According to RPBE ΔSCF on r2SCAN+rVV10 geometries, a C atom (bonded to N and 2 C; C-N 1.35 Å, C-C 1.39 to 1.41 Å) of intact adsorbed benzotriazole on Ir(111) with one fcc-bound O atom per four top-layer Ir atoms (2×2 periodicity) (adsorbed at a surface density of 0.98 × 10¹⁴ per cm²) (remark: not checked against measurements) has a core-level C 1s binding-energy shift (relative to C bonded to N and 2 C in gaseous benzotriazole, 1.36, 1.39 and 1.41 Å from its heavy neighbours, after adding the adsorbate-free surface's work function) of -0.41 eV.
At the PBEsol ΔSCF on r2SCAN+rVV10 geometries level, a C atom (in C8H8O2Ru; bonded to O and Ru, and to 3 Mo of the surface) of reacted tricarbonyl(1,3-cyclohexadiene)ruthenium (split into C8H8O2Ru (on Mo and O) and CO (on Mo)) on Mo(110), with half a layer of O in threefold hollows (2×1) (coverage 0.89 per nm²) (remark: not checked against measurements; other products may be lower) shows a core-level C 1s binding-energy shift (relative to C bonded to O and Ru in gaseous Ru(chd)(CO)3, after adding the adsorbate-free surface's work function) of -2.45 eV.
At the HSE06 ΔSCF level, a C atom (bonded to 4 Si at 1.91 to 1.96 Å; 0.6 Å into the 4H-SiC from the interface) in a stack of SiO2/4H-SiC(11-20) system with nitrogen incorporation (remark: atoms' shifts narrowly missed their lab check; one small model of the interface) shows a C 1s binding energy shift relative to the average inside the 4H-SiC of 0.79 eV.
According to HSE06 ΔSCF on r2SCAN+rVV10 geometries, a C atom (bonded to O and 2 C; one of 2 alike) of intact adsorbed acetylacetone (enol) on clean (110)-oriented GaAs surface (adsorbed at a surface density of 0.74 × 10¹⁴ per cm²) (remark: not checked against measurements; less sure, as electrons probably drifted into a level that the hole pulls down) has a C 1s core-level shift relative to C bonded to O and 2 C in gas-phase Hacac (heavy-atom neighbors at 1.25, 1.43 and 1.50 Å) of -0.86 eV.
At the PBEsol ΔSCF on r2SCAN+rVV10 geometries level, a C atom (in CH2O2; bonded to H and 2 O, and to C of the surface) of reacted HCOOH (turned into C2H5O2 (with CH3 from the slab, on Si)) on amorphous SiO2 with 2.1 OSiMe3 and 2.1 OH per nm² (adsorbed at a surface density of 0.69 × 10¹⁴ per cm²) (remark: not checked against measurements; one small patch, and a learned potential made the glass; the surface is metastable, as it has a lower form; other products may be lower) shows a C 1s binding energy shift vs. gaseous HCOOH (reference C bonded to H and 2 O) of -3.03 eV.
At the RPBE ΔSCF on r2SCAN+rVV10 geometries level, a C atom (bonded to H, 2 C and Ru; one of 4 alike) of intact adsorbed tricarbonyl(1,3-cyclohexadiene)ruthenium on adsorbate-free Cu(111) (adsorbed at a surface density of 1.14 × 10¹⁴ per cm²) (remark: not checked against measurements; at best metastable, as a reacted form is lower; a charge-transfer final state, so the main line may lie higher) shows a core-level C 1s binding-energy shift (relative to C bonded to H, 2 C and Ru in gaseous Ru(chd)(CO)3, 1.43, 1.51 and 2.22 Å from its heavy neighbours, after adding the adsorbate-free surface's work function) of -0.69 eV.
At the r2SCAN ΔSCF on r2SCAN+rVV10 geometries level, a C atom (in C4H10Al; bonded to 3 H and C; one of 2 alike) of the adsorbed product of the step N-H* + AlEt3 → N-AlEt2* + C2H6 on (NH2 + H)/AlN(10-10) (one Al-NH2 bond per top Al, one N-H bond per top N) (adsorbed at a surface density of 1.08 × 10¹⁴ per cm²) (remark: not checked against measurements; the product may have lower forms) shows an E_B(C 1s) − E_B(C 1s of C bonded to 3 H and C in gaseous AlEt3) of -1.40 eV, an initial-state part of the C 1s shift (relative to C bonded to 3 H and C in gaseous AlEt3) of -0.30 eV and a final-state (screening) part of the C 1s shift (relative to C bonded to 3 H and C in gaseous AlEt3) of -1.10 eV.
According to PBEsol ΔSCF on r2SCAN+rVV10 geometries, a C atom (bonded to 2 H, O and C; one of 4 alike) of intact adsorbed Si(OEt)4 on bare CoSi2(111), ending in a Si-Co-Si trilayer (coverage 0.91 per nm²) (remark: not checked against measurements) has a core-level C 1s binding-energy shift (relative to C bonded to 2 H, O and C in gaseous Si(OEt)4, after adding the adsorbate-free surface's work function) of -0.43 eV.
At the r2SCAN ΔSCF on r2SCAN+rVV10 geometries level, a C atom (bonded to 3 H and C) of intact adsorbed butanal on a-HfO2 (6.7 OH/nm²) (adsorbed at a surface density of 0.84 × 10¹⁴ per cm²) (remark: not checked against measurements; one small patch, and a learned potential made the glass; a bond of the surface opens) shows a core-level C 1s binding-energy shift (relative to C bonded to 3 H and C in gaseous butanal) of -1.14 eV, an initial-state part of the C 1s shift (relative to C bonded to 3 H and C in gaseous butanal) of -0.17 eV and a final-state (screening) part of the C 1s shift (relative to C bonded to 3 H and C in gaseous butanal) of -0.97 eV.
According to RPBE ΔSCF on r2SCAN+rVV10 geometries, a C atom (in C4F5; bonded to F and 2 C) of reacted octafluorocyclobutane (split into F (on Ti), C4F5 (on Ti) and 2 × F (on Si and Ti)) on pristine C54 TiSi2(001) (adsorbed at a surface density of 0.64 × 10¹⁴ per cm²) (remark: not checked against measurements; the thin slab distorts; the surface is metastable, as it has a lower form; other products may be lower) has a core-level C 1s binding-energy shift (relative to C bonded to 2 F and 2 C in gaseous C4F8, after adding the adsorbate-free surface's work function) of -7.26 eV.
According to RPBE ΔSCF on r2SCAN+rVV10 geometries, a C atom (bonded to 3 H and C; one of 2 alike) of intact adsorbed iPrOH on Ru(0001) slab with an ordered (2×2) overlayer of O adatoms in threefold hcp positions (¼ monolayer) (adsorbed at a surface density of 0.99 × 10¹⁴ per cm²) (remark: not checked against measurements; the hole is probably overscreened in this small cell) has a core-level C 1s binding-energy shift (relative to C bonded to 3 H and C in gaseous iPrOH, after adding the adsorbate-free surface's work function) of -0.26 eV.
At the HSE06 ΔSCF on r2SCAN+rVV10 geometries level, a C atom (bonded to 3 F and C; one of 2 alike) of intact adsorbed hexafluoroacetylacetone (enol) on hydroxylated (-111) surface of monoclinic ZrO2 with 4.5 bridging OH groups per nm² (adsorbed at a surface density of 0.75 × 10¹⁴ per cm²) (remark: not checked against measurements; at best metastable, as a reacted form is lower; a bond of the surface opens) shows a C 1s CLS (reference: C in gas-phase Hhfac, bonded to 3 F and C, heavy-neighbour distances 1.34, 1.34, 1.34, 1.52 Å) of -2.24 eV.